{"formula": "V_Ga near the interface of HfO₂ with the (0001) face of GaN", "case": "6.1-Å depth in GaN relative to interface 1, (0001) (Ga-polar) GaN face adjoining HfO₂, bonded to 4 N atoms", "xc": "HISS", "remark": "one site in one model; the same calculation in HSE06 missed its lab check", "ε(0/-1) − E_VBM, GaN [eV]": 1.80}
{"formula": "Co_Al at the Σ3 (112)[11̄0] STGB in L1₂ Al₃Sc", "case": "solute coverage 1.22 atoms/nm²", "xc": "PBEsol + Landauer transport", "remark": "the same calculation in r2SCAN missed its lab check on pure metals' clean boundaries; what a magnetic solute adds depends strongly on the functional; the functionals differ on the solute's moment; may not be converged; its magnetic state is unsure", "impurity-induced excess boundary resistance (resistance × area) [fΩ m²]": 0.42, "specific resistance [fΩ m²]": 2.16, "R̄ [%]": 54.9, "Landauer conductance per unit area [×10¹⁵ S/m²]": 0.2543}
{"formula": "wurtzite AlN", "sg": "P63mc", "case": "Ge on Al's site next to O on N's site, charge -1, spin 1/2, about C1 symmetry, nucleus: Al with 4 N at 1.85 to 1.90 Å, 3.14 Å from the atom with the most spin", "xc": "DD-PBE0 on HSE06 geometries", "remark": "this charge is never the stable one; the isotropic part lacks core polarization", "a_iso(²⁷Al) [MHz]": 18.8, "²⁷Al anisotropic hyperfine constant b (A∥ = a + 2b) [MHz]": 0.86}
{"formula": "hydroxylated α-Al₂O₃(0001), with 15.3 bridging OH per nm²", "case": "reaction O-H* + Pt(acac)2 → O-Pt(acac)* + Hacac (first ligand exchange), 1.37 nm² surface cell", "xc": "r2SCAN+rVV10", "net change over the step in the simulation cell's out-of-plane dipole (positive outwards, initial surface to final surface, any gas-phase product removed) [e Å]": 0.19}
{"formula": "carbon", "sg": "Fd3̄m", "case": "substitutional tungsten (W_C), net charge: -1, unpaired electrons: 1, free-carrier scattering omitted", "xc": "HSE06 (partly with r2SCAN force constants) + T-matrix and Boltzmann transport", "remark": "the same calculation in r2SCAN missed its lab check on dopants that give free carriers; leaves out scattering by the defect's spin or reorientation; rough, as its electronic state depends on the k-points; the force constants are rough", "κ_L at 300 K with 1 × 10¹⁷ defects/cm³ [W/m-K]": 2580, "k_L (300 K, defect conc. 1e18 cm⁻³) [W/m-K]": 2340, "phononic thermal conductivity at 300 K with 1 × 10¹⁹ defects per cubic centimetre [W/m-K]": 1430, "lattice contribution to the thermal conductivity at 300 K with 1 × 10²⁰ defects per cm³ [W/m-K]": 405}
{"formula": "4H-SiC", "sg": "P63mc", "case": "B on Si's site next to interstitial C, in its lowest form at each charge", "xc": "DFT-r2SCAN", "remark": "not checked against measurements", "lowest principal value of the force dipole tensor at defect charge q = 0 (positive when it dilates the crystal) [eV]": -5.9, "median of the three elastic dipole tensor eigenvalues for the defect with charge 0 (positive when the crystal tends to expand) [eV]": -4.1, "maximum eigenvalue of the elastic dipole tensor P_ij for q = 0 (positive = expansive) [eV]": 22.5}
{"formula": "initially bare Al(110), then modified (added O: 1.1 per nm²)", "case": "recoil ejection of Al from the surface, kick along the outward normal to the Al atom, which has 6 Al-Al and 1 Al-O bonds to the surface and lies 0.43 Å below the highest atom, 0.90 nm² cell at 0 K, one trajectory after a recoil of 5.551 eV", "xc": "r2SCAN molecular dynamics", "aluminum height increase Δh at 73.67 fs [Å]": 3.52, "aluminum height increase Δh at 91.44 fs [Å]": 4.01, "aluminum height increase Δh at 112.44 fs [Å]": 4.51}
{"formula": "amorphous gallium-zinc oxide (2:1 Ga:Zn)", "case": "Ga atom (bonded to 4 O; 3.41 Å from the defect) at interstitial H (charge -1; as H on metal; nearest metals Ga at 1.5 Å, Ga at 3.3 Å, Zn at 3.3 Å, Ga at 3.3 Å and Ga at 3.4 Å)", "xc": "DFT-r2SCAN", "remark": "not checked against measurements; a learned potential made the glass; usually not the lowest form at this charge; includes a lasting rearrangement of the glass; without the cell's charged background, about 0.2 eV higher per unit of positive charge; with the core hole its sign may differ", "initial-state Ga 1s core-level binding energy shift relative to the Ga average in the defect-free film [eV]": -0.07, "initial-state Ga 1s core-level shift (CLS) from the same atom's binding energy in the pristine structure [eV]": 0.26}
{"formula": "unsaturated bond on a Si atom bonded to three O atoms, close to the interface of SiO₂ on Si₀.₇₅Ge₀.₂₅(110) strained to match Si", "case": "4.3 Å into the amorphous SiO2 from interface 2, total charge 0, reaction: Si• + HCl → Si-Cl + H", "xc": "RPBE", "remark": "one path at one site in one model; an end point may not be fully relaxed; not checked against measurements", "E_FS − E_IS [eV]": -0.75}
{"formula": "m-zirconium oxide", "case": "vacancy–germanium complex (V_O–Ge_Zr), q = -1, S = 1/2, 3-fold coordinated O site with a mean Zr–O distance of 2.09 Å, approximate C1 symmetry", "xc": "DFT-HSE06", "N↑ − N↓ summed over all Ge atoms [electrons]": 0.44, "N↑ − N↓ summed over all O atoms [electrons]": 0.27, "N↑ − N↓ summed over all Zr atoms [electrons]": 0.29}
{"formula": "amorphous In-Ga-Zn-O (In:Ga:Zn = 2:1:3)", "case": "Zn atom (bonded to 4 O at 1.98 to 2.06 Å), quenched, defect-free, sample ID 3", "xc": "r2SCAN with semicore states", "remark": "such values missed their lab check; a learned potential made the glass", "⁶⁷Zn quadrupolar coupling constant C_Q [MHz]": -20.2}
{"formula": "beta-Ga2O3", "sg": "C2/m", "case": "Li on Ga's site next to N on O's site, charge +1, spin 1, on the Ga site with 4 O at a mean 1.84 Å and the O site with 3 Ga at a mean 1.91 Å, about C1 symmetry, nucleus: Ga with 5 O at 1.92 to 2.04 Å and 1 N at 2.20 Å, 2.2 Å from the atom with the most spin", "xc": "PBEsol on HSE06 geometries", "remark": "the isotropic part lacks core polarization", "isotropic hf interaction constant a of ⁶⁹Ga [MHz]": 74.3, "⁶⁹Ga anisotropic hyperfine parameter b (A∥ = a + 2b) [MHz]": 8.63}
{"formula": "(101)-oriented alpha-cristobalite SiO₂ with 4.9 Q3 Si-OH surface sites per nm²", "case": "band of the C-C stretch of CH bonded to two C and Ru (mixed with the bend of CH bonded to two C and Ru; the higher in wavenumber of 2 such; 2 modes per cell) at the reacting site after the step O-H* + RuCp2 → O-Ru(C5H5)* + CpH, 1.6 nm² supercell", "xc": "r2SCAN+rVV10", "remark": "the product may have lower forms", "mean bond distance of the stretching bonds [Å]": 1.436, "Cartesian IFC between the bonded atoms in the bond direction [eV/Å²]": 27.5, "contribution of the assigned motion to the band [%]": 80}
{"formula": "bare θ-TaN(0001), ending in Ta", "case": "F atom (in F4Mo; bonded to Mo; one of 2 alike) of reacted MoF6 (split into F4Mo (on Ta) and 2 × F (on Ta)), adsorbed at a surface density of 1.12 × 10¹⁴ per cm²", "xc": "RPBE ΔSCF on r2SCAN+rVV10 geometries", "remark": "its lab check passed, but had no case like this; the surface is metastable, as it has a lower form; other products may be lower", "BE(F 1s) relative to the Fermi edge with single-line experimental calibration [eV]": 683.98}
{"formula": "elementary step SiH₃Cl* → SiH₃* + Cl* on the Co/Si-terminated CoSi(100) surface precovered by 0.6 iPr-dad nm⁻²", "case": "1.56 nm² cell, iPr-dad: 1,4-diisopropyl-1,4-diazabutadiene", "xc": "optB88-vdW//rev-vdW-DF2", "remark": "the same calculation in rev-vdW-DF2 missed its lab check on clean surfaces' barriers", "reverse activation energy relative to the separately adsorbed products [eV]": 0.58, "E_a,app (from the gas-phase reactant) [eV]": -1.24}
{"formula": "Sb-doped ferromagnetic Ni(111) (one Ni site substituted, 4.0 Å below the surface)", "xc": "RPBE on rescaled rev-vdW-DF2 geometries", "remark": "the same calculation in rev-vdW-DF2 missed its lab check on pure metals", "formation energy of substitutional Sb on the Ni site relative to SbH₃(g) − 3/2 H₂(g) and ferromagnetic Ni(s) [eV]": -0.98}
{"formula": "cobalt", "sg": "Fm3̄m", "case": "aluminum as a solute on the (111) face, stepped (332) slab, no reconstruction, step type: B (close-packed, triangular microfacet), terrace width: 11.3 Å, coverage: 1 Al per 7.3 Å of step, adatom site: terrace hcp", "xc": "DFT-PBEsol", "height h above the ideal (unrelaxed) terrace [Å]": 1.81, "shortest Al-Co interatomic distance [Å]": 2.36}
{"formula": "uncovered (110) face of molybdenum", "case": "band of the in-plane vibration of H bonded to three Mo (mixed with the up-and-down vibration of H bonded to three Mo; the higher in wavenumber of 2 such; one mode per cell) at the reacting site after the step NMe2* → MeN=CH2* + H* (earlier: NMe2 is adsorbed alone), 1.1 nm² supercell", "xc": "rev-vdW-DF2", "remark": "not checked against measurements; the product may have lower forms", "IR intensity per cell with the field normal to the surface [km/mol]": 0.3}
{"formula": "amorphous indium-gallium oxide (1:1 In:Ga)", "case": "In atom (bonded to 6 O; 3.65 Å from the defect) at an O vacancy with one H 2.1 Å away (charge -1; as H on metal; the missing O was bonded to 2 In and 1 Ga; the metals nearest to the vacant site are Ga at 1.6 Å, In at 2.0 Å, In at 2.2 Å, In at 3.7 Å and Ga at 3.7 Å)", "xc": "HSE06 on r2SCAN geometries", "remark": "such values missed their lab check, which had only other elements; a learned potential made the glass; it may ionize in a larger cell; metals trap two of the electrons, and in HSE06 such forms are almost never as stable as charge +1", "¹¹⁵In quadrupolar coupling constant C_Q [MHz]": 202}
{"formula": "NiCl adsorbed on Ni-terminated δ-Ni2Si(100) (axes b < a < c) precovered with 22.9 Ni per nm²", "case": "1.05 nm² surface supercell", "xc": "rev-vdW-DF2", "net atoms-in-molecules (AIM) charge of the adsorbate [e]": -0.29, "work function change upon adsorption, ΔΦ [eV]": 0.17, "highest-frequency harmonic mode of the adsorbate [1/cm]": 311}
{"formula": "Si(111), with one F on each top Si atom", "case": "etch step (*Si)SiF3 + Br(g) → *Si• + SiBrF3(g) (Br• breaking the last Si-Si back bond; once the site has reacted with 2 F2), 1.15 nm² cell", "xc": "HSE06-D3(BJ)//r2SCAN+rVV10 with a ωB97M-V cluster correction", "remark": "not checked against measurements; an adsorbed atom starts beneath the surface; without the halogen atom's spin-orbit coupling", "adsorption energy before reaction (negative if bound) [eV]": -0.12, "overall reaction energy, separated reactants to separated products [eV]": -2.08}
{"formula": "h-BN", "sg": "P63/mmc", "case": "C on B's site next to a vacancy of B, at the measured lattice, charge 0, spin 1, about Cs symmetry, nucleus: N with 2 B at 1.39 to 1.41 Å, 2.73 Å from the atom with the most spin", "xc": "PBEsol on HSE06 geometries", "remark": "not fully relaxed", "isotropic part of the nitrogen-14 hyperfine tensor [MHz]": 42.2, "axial part b of the ¹⁴N hyperfine interaction (A∥ = a_iso + 2b) [MHz]": 16.2, "quadrupolar coupling constant C_Q for nitrogen-14 [MHz]": 2.59, "Voronoi spin population of the atom [electrons]": 0.663}
{"formula": "Ge(100)(2×1) with two F atoms per dimer (one on each Ge)", "case": "etch step (*Ge)2(*GeF)GeF + HF(g) → (*Ge)2GeF2 + *GeHF (HF breaking the Ge-Ge dimer bond), 1.28 nm² supercell", "xc": "r2SCAN+rVV10", "barrier ZPE correction (referenced to the adsorbed initial state) [eV]": -0.04, "ZPE correction to the reactant adsorption energy [eV]": 0.06}
{"formula": "polar orthorhombic (Pca21) ZrO₂ with N on 3.12% of the anion sites and compensating vacancies on 1.56% of the O sites", "case": "constrained to polar-phase (111) (ε_biaxial = -2%), own most stable orientation, Zr₃₂O₆₁N₂ per cell", "xc": "DFT (LDA)", "remark": "not checked against measurements", "film energy relative to the polar orthorhombic phase (Pca2_1) film [meV per formula unit]": 0.0}
{"formula": "bare m-HfO₂(001) surface", "case": "surface Hf atom (bonded to 6 O; 0.8 Å below the adsorbate-free surface's top heavy atom) beside intact adsorbed SiH4, adsorbed at a surface density of 0.95 × 10¹⁴ per cm²", "xc": "r2SCAN+rVV10", "remark": "the surface is metastable, as it has a lower form; at best metastable, as a reacted form is lower; a bond of the surface opens", "shortest Hf–O bond [Å]": 2.03, "largest bonded Hf–O distance [Å]": 2.21}
{"formula": "TiCpCl3 adsorbed on Al-terminated γ-TiAl(110) precovered with 17.5 Al per nm²", "case": "1.37 nm² surface supercell", "xc": "RPBE//rev-vdW-DF2", "remark": "the same calculation in rev-vdW-DF2 missed its lab check on clean surfaces; an adsorbed state may be short-lived; may include the slab's own magnetism; it binds differently on the clean surface", "ΔE_ads relative to the clean surface (positive = weaker adsorption) [eV]": 0.27}
{"formula": "TaB2", "sg": "P6/mmm", "case": "Fe migration by the vacancy mechanism, on Ta's site, paired with a vacancy of Ta", "xc": "RPBE on r2SCAN geometries", "magnetic moment of Fe in the lowest-energy state [μ_B]": 0.39}
{"formula": "amorphous In-Ga-Zn oxide (In:Ga:Zn = 5:1:6)", "case": "Zn atom (bonded to 5 O; 3.71 Å from the defect) at an O vacancy with one H 3.2 Å away (charge -1; as H on metal; the missing O was bonded to 1 In, 1 Ga and 1 Zn; the metals nearest to the vacant site are In at 1.7 Å, In at 2.0 Å, In at 2.3 Å, Zn at 2.3 Å and Zn at 3.7 Å)", "xc": "DFT-r2SCAN", "remark": "not checked against measurements; a learned potential made the glass; the structure isn't a minimum in HSE06; metals trap two of the electrons, and in HSE06 such forms are almost never as stable as charge +1; without the cell's charged background, about 0.2 eV higher per unit of positive charge; with the core hole its sign may differ", "initial-state Zn 1s core-level binding energy shift relative to the Zn average in the defect-free film [eV]": 0.00, "initial-state Zn 1s core-level shift (CLS) from the same atom's binding energy in the pristine structure [eV]": 0.06}
{"formula": "amorphous SiO2 with one OH group to six Si (modelled as Si36O75H6)", "case": "reaction Si-O + CH3OH → Si-OCH3 + H-O of one molecule with one Si-O bond, mean over 3 typical bonds", "xc": "PBE0-D3(BJ) on r2SCAN+rVV10 geometries", "remark": "barely checked against measurements; the glass is a bond-switching model; probably about 0.2 eV too low, to judge by coupled cluster on molecules; at some sites it includes a lasting rearrangement of the glass; at some sites a higher saddle may lie on the way", "TS energy (relative to the isolated molecule and bare glass) [eV]": 1.65}
{"formula": "formation of the neutral complex [Zn(C₅H₇NO₄)(H₂O)₃] from [Zn(H₂O)₆]²⁺ and C₅H₇NO₄²⁻ with release of 3 H₂O in aqueous solution", "case": "ligand, in any protonation state: L-glutamate", "xc": "r2SCAN-D4/SMD//B3LYP-D4 with no outer waters", "remark": "the same calculation in ωB97M-V/SMD missed its lab check; the method's mean absolute error on like measurements is 10.1 log units", "lg K for complex formation at 25 °C": 17.2}
{"formula": "missing O atom with H added, near the boundary of amorphous Al₂O₃ on amorphous InGaZn₄O₇", "case": "depth in a-Al₂O₃ = 0.4 Å, relative to interface 2", "xc": "DFT-HSE06", "remark": "one site in one model; the defect moves or rebonds away from this site; a lower state of another sort isn't counted; an unsure charge correction; a lower structure may be missing; the passivant doesn't stay bonded at the defect; includes a wider rearrangement of the stack; not checked against measurements", "E_reaction (passivation, H₂ reservoir) at E_F = E_midgap of amorphous InGaZn₄O₇, negative for exothermic [eV]": -1.33}
{"formula": "oxidation of SiH(SiH₃)(OH)-SiH₃ (a cluster analogue of silicon) at its Si-Si linkage by H₂O₂ plus NH₃ in aqueous media", "case": "+3 explicit H2O, [preassociated etchant] = 1 M, stepwise oxidation", "xc": "ωB97M-V/C-PCM//B3LYP-D4", "remark": "this method missed its lab check", "Gibbs free energy of association of the separated reactants into the reactant complex at 25 °C [kJ/mol]": 24.5, "G_rel of the Si–O bond-forming, H-transfer transition state TS1 (25 °C, zero at separated reactants) [kJ/mol]": 43.3, "Gibbs free energy change for forming the intermediate adduct from the separated reactants at 25 °C [kJ/mol]": 30.8, "ΔG‡ of TS2 for Si–O formation with Si–Si cleavage, O–O cleavage and H transfer at 25 °C, measured from the separated reactants [kJ/mol]": 50.7, "Gibbs energy ΔG of the post-reactive complex relative to the reactants at infinite separation (25 °C) [kJ/mol]": -506.3}